Simulation summary

At the RPBE//r2SCAN+rVV10 level, the removal of one surface atom as GeF2(g) on Ge(100)(2×1)-Cl (one Cl atop each dimer atom) with 3.1 F per nm² substituted for Cl (1.28 nm^2 surface supercell) (remark: not checked against measurements; an upper bound) shows an E_removal (easiest site found, any ligands from the surface) of 1.80 eV.

According to RPBE//r2SCAN+rVV10, the removal of one surface atom as SiF3(g) on Si(111) bearing one F per top Si atom, following adsorption of 3.5 F per nm² (1.15 nm^2 surface supercell) (remark: not checked against measurements; a rebuilt layer, which a real surface needn't reach; an upper bound) has an E_removal (easiest site found, any ligands from the surface) of 2.54 eV.